DFT results

According to r2SCAN, tetragonal ordered Ba₀.₅Sr₀.₅SnN₂ in I4̄, No. 82 (remark: doubtful: the cell and its end members may not have kept one structure) has a ΔH_mix relative to BaSnN₂ (I4̄2d) and SrSnN₂ (I4̄2d) of 11.81 meV/atom.